Simulation summary

Crystal  Symmetry  Case  Theory  Remark  Result
glassy In2O3  -  O atom (neighbours In at 2.04 Å (which has 4 O), In at 2.07 Å (5 O), In at 2.13 Å (5 O); 2.83 Å from the defect) at an O vacancy (charge +2; the missing O was bonded to 3 In; nearest metals In at 2.3 Å, In at 2.4 Å, In at 3.3 Å, In at 3.4 Å and In at 4.0 Å)  r2SCAN  such values missed their lab check; a learned potential made the glass; includes a lasting rearrangement of the glass  quadrupole coupling C_Q of ¹⁷O 4.85 MHz; field-gradient asymmetry η 0.77
wurtzite BeO  P63mc  B on Be's site, charge -3  r2SCAN  such values missed their lab check  initial-state O 1s binding-energy shift from the perfect crystal (one atom 4.4 Å from the defect's centre) -2.71 eV; initial-state O 1s binding-energy shift from the perfect crystal (one atom 5.0 Å from the defect's centre) -2.50 eV
amorphous Ga-Zn oxide (Ga:Zn = 5:1)  -  Ga atom (bonded to 5 O; 3.84 Å from the defect) at an O vacancy holding one H (charge +1; as H on metal; the missing O was bonded to 3 Ga; nearest metals Ga at 1.9 Å, Ga at 2.0 Å, Ga at 2.1 Å, Ga at 3.0 Å and Ga at 3.5 Å)  LAK on r2SCAN geometries  such values missed their lab check; a learned potential made the glass  quadrupole coupling C_Q of ⁷¹Ga -20.3 MHz
zinc-blende GaP  F-43m  Pd on Ga's site, net spin 2 μB at charge -1 and 1 μB at charge -2  HSE06  the spin is unsure  mass-weighted displacement ΔQ between the charge states (-1/-2) 2.37 amu^½ Å; largest displacement of an atom between the charge states (-1/-2) 0.10 Å